With r2SCAN + Landauer transport, we obtain for the body-centred cubic Mo(110) / Cl / body-centred cubic Mo(110) stack with Cl at 7.1 × 10¹⁴ cm⁻² (listed from the bottom up, close-packed rows parallel) (remark: this method missed its lab check on sharp joins of pure metals; an idealized interface) a resistance-area product of 1.20 fΩ m², a mean electron reflection probability of 58.1 % and a Landauer–Büttiker conductance per unit area of 0.4845 ×10¹⁵ S/m². Calculations on the asymmetric 43.2° grain boundary (5 -8 4)/(-10 -2 1) (Σ35) in CsCl-type NiAl with PBEsol + Landauer transport (remark: the same calculation in r2SCAN missed its lab check on pure metals' clean boundaries; may depend on the cell's size; a form of nearly equal energy has another resistance; may not be converged) yield a resistance-area product of 0.658 fΩ m², a mean electron reflection probability for incidence from the (5 8̄ 4) grain of 42.2 %, a mean electron reflection probability for incidence from the (1̄0 2̄ 1) grain of 38.4 % and a Landauer–Büttiker conductance per unit area of 0.6122 ×10¹⁵ S/m². Calculations on the Σ7 (321)[-111] symmetric tilt grain boundary in bcc W with PBEsol + Landauer transport (remark: the same calculation in r2SCAN missed its lab check) yield a resistance-area product of 1.09 fΩ m², a mean electron reflection probability of 49.9 % and a Landauer–Büttiker conductance per unit area of 0.4579 ×10¹⁵ S/m². With LAK + Landauer transport, we obtain for the Σ3 [11̄0] (557̄)/(1̄1̄3) asymmetric tilt boundary in fcc rhodium (remark: the same calculation in r2SCAN missed its lab check) a resistance-area product of 0.339 fΩ m², a mean electron reflection probability for incidence from the (557̄) grain of 42.6 %, a mean electron reflection probability for incidence from the (1̄1̄3) grain of 45.5 % and a Landauer–Büttiker conductance per unit area of 1.299 ×10¹⁵ S/m². With PBEsol + Landauer transport, we obtain for fcc-Ir(111)/C/fcc-Ir(111) with an interfacial C areal density of 3.5 nm⁻² (listed from the bottom up, close-packed rows parallel, the two leads aligned) (remark: the same calculation in r2SCAN missed its lab check on sharp joins of pure metals; an idealized interface) a resistance-area product of 0.158 fΩ m², a mean electron reflection probability of 23.0 % and a Landauer–Büttiker conductance per unit area of 1.459 ×10¹⁵ S/m². With LAK + Landauer transport, we obtain for the Σ3 (77-5)/(-1 -1 11)[1-10] asymmetric tilt grain boundary in fcc Cu (remark: the same calculation in r2SCAN missed its lab check; may depend on the cell's size) a resistance-area product of 0.123 fΩ m², a mean electron reflection probability for incidence from the (775̄) grain of 12.3 %, a mean electron reflection probability for incidence from the (1̄ 1̄ 11) grain of 11.9 % and a Landauer–Büttiker conductance per unit area of 0.9813 ×10¹⁵ S/m². Calculations on a twin boundary on the (325̄3) plane of hcp Ru with LAK + Landauer transport (remark: the same calculation in r2SCAN missed its lab check) yield a resistance-area product of 0.674 fΩ m², a mean electron reflection probability of 51.8 % and a Landauer–Büttiker conductance per unit area of 0.7682 ×10¹⁵ S/m². With PBEsol + Landauer transport, we obtain for the Σ9 (111)/(-1-15)[1-10] asymmetric tilt grain boundary in L12 Al3Sc (remark: the same calculation in r2SCAN missed its lab check on pure metals' clean boundaries) a resistance-area product of 1.97 fΩ m², a mean electron reflection probability for incidence from the (111) grain of 51.1 %, a mean electron reflection probability for incidence from the (1̄1̄5) grain of 54.0 % and a Landauer–Büttiker conductance per unit area of 0.2672 ×10¹⁵ S/m².